DFT results

At the PET-OMat-S (machine-learned potential) level, Ba5Mg (space group Cmmm) (remark: without LO-TO splitting) shows a highest-frequency Γ mode without LO–TO splitting of 117 cm⁻¹.

At the HISS level, Pd3Al (space group P6_3/mmc, hexagonal) (remark: without LO-TO splitting) shows a highest-frequency Γ mode without LO–TO splitting of 240 cm⁻¹.

According to LDA, CrRh2Ni9 (space group P4/mmm, tetragonal) (remark: doubtful; without LO-TO splitting) has a highest-frequency Γ mode without LO–TO splitting of 296 cm⁻¹.

According to AM05, K2In (space group P6/mmm, hexagonal) (remark: without LO-TO splitting) has a highest-frequency Γ mode without LO–TO splitting of 120 cm⁻¹.

According to MACE-MPA-0 (machine-learned potential), FePdMn2N (space group P4/mmm) (remark: without LO-TO splitting) has a highest-frequency Γ mode without LO–TO splitting of 637 cm⁻¹.

According to PET-OMat-S (machine-learned potential), MoCoSi (space group P4/nmm, tetragonal) (remark: without LO-TO splitting) has a highest-frequency Γ mode without LO–TO splitting of 422 cm⁻¹.

At the PBEsol level, K2UO4 (space group Cmmm, orthorhombic) (remark: without LO-TO splitting) shows a highest-frequency Γ mode without LO–TO splitting of 693 cm⁻¹.

According to rigid-ion Morse (force field), Mg7NiO8 (space group P4/mmm, tetragonal) (remark: without LO-TO splitting) has a highest-frequency Γ mode without LO–TO splitting of 670 cm⁻¹.